unsupported 8-cation-layer HfO2 (110) slab cleaved from the cubic Fm-3m phase, with 2 H2O taken up on each face per 36 Å² cell; PBEsol on r2SCAN+rVV10 geometries (remark: not checked against measurements); energy of the crystal that it was cut from relative to the bulk monoclinic (P21/c) phase: 203.4 meV per cation
substrate-free Hf0.5Zr0.5O2 film with a thickness of 8 cation layers, cut parallel to the (011) plane of the polar Pca21 crystal, polar axis c, Hf and Zr in alternate planes, with 1 × (3 O replaced by 2 N) on each face per 37 Å² cell; PBEsol on r2SCAN+rVV10 geometries (remark: not checked against measurements); energy of the crystal that it was cut from relative to the bulk monoclinic (P21/c) phase: 55.2 meV per cation; vacuum level at the polarization's positive face minus that at its negative face: -0.51 eV
substrate-free ZrO2 film with a thickness of 8 cation layers, cut parallel to the (001) plane of the polar Pca21 crystal, polar axis c, with 2 × (O replaced by 2 F) on each face per 27 Å² cell, faces named by its polarization as cut; PBEsol on r2SCAN+rVV10 geometries (remark: not checked against measurements); energy of the crystal that it was cut from relative to the bulk monoclinic (P21/c) phase: 52.3 meV per cation